AgInAl5 (space group P4/mmm) was studied in r²SCAN, where its density equals 4.424 g/cm³, its mean distance to the nearest neighbour equals 2.855 Å, its lattice constant a equals 4.028 Å, its lattice constant c equals 8.272 Å and its mean distance from the Al site to its first shell of neighbours equals 2.858 Å.

WTa$_2$S$_2$Te$_4$ (space group P3m1, No. 156) was studied in r2SCAN+D3(BJ), where its density equals 8.506 g/cm³, its mean distance to the nearest neighbour equals 2.669 Å, its lattice constant a equals 3.466 Å, its lattice constant c equals 21.02 Å and its mean distance from the Ta site to its 6 nearest neighbours equals 2.764 Å.

Within r²SCAN, Pb$_2$TiBiSe$_6$ (space group R-3, No. 148) is found to have a density of 6.653 g/cm³, a mean distance to the nearest neighbour of 2.691 Å, a lattice constant a of 7.324 Å, a lattice constant c of 18.46 Å and a mean distance from the Pb site to its 6 nearest neighbours of 3.020 Å.

CoNi$_8$CuSn$_2$ (space group P3m1, No. 156) was studied in r²SCAN, where its density equals 9.451 g/cm³, its mean distance to the nearest neighbour equals 2.426 Å, its lattice constant a equals 4.076 Å, its lattice constant c equals 10.13 Å and its mean distance from the Co site to its 8 nearest neighbours equals 2.447 Å.